Computed values

Compound; Space group; Case; Theory; Strain energy per atom [meV atom⁻¹]; Uniaxial stress σ (positive in tension) [GPa]
Co2Pt; Cmcm; under uniaxial strain of -3.6% in the [100] direction, other dimensions fixed; DFT-LDA; 21.20; -16.82